Simulation summary

Sc2CI2 (R-3m, no. 166), starting from the R-3m structure / rev-vdW-DF2 / volume 23.0 Å³ per atom